Calculated properties

trigonal IrCu2Al3 (P-3m1)
functional: PBEsol
calculated E_gap: 0.00 eV

cubic MgTaCu4 (F-43m)
functional: LDA
calculated E_gap: 0.00 eV

orthorhombic AlGaO2Cl2 (Pmm2), at the lattice parameters of AlInO2Cl2
functional: HSE06+D3
calculated E_gap: 5.44 eV

KRbAl2Se4 (Pm)
functional: GW (G0W0 from HSE06)
calculated E_gap: 4.53 eV